Computed values

DFT (PBE) predicts that monoclinic HfZr2TiO8 [Cm] (+1.5% uniaxial strain along [100]) has a calculated smallest direct gap of 3.092 eV.

MACE-MPA-0 (machine-learned potential) predicts that rhombohedral Sc2PbSnO6 [R3] (+4.5% shear strain between [1-100] and [11-20]) has an energy relative to the unstrained cell of 4.953 meV/atom and a shear stress of 2.618 GPa.